When Pt3Sb2Se2 in C2/m is calculated with DFT-r2SCAN, the magnetic moment is 0.00 μB/atom.